First-principles data

Task: estimate the HSE06 (relaxed in HSE06) result for one added water molecule (whole or as two hydroxyls) in amorphous InGaZnO4 of low density (5.24 g/cm³) (mean over sites beside voids) (remark: a learned potential made the glass; not checked against measurements, and a related check on crystals missed).
Answer: energy as two hydroxyls less that as the whole molecule -0.27 eV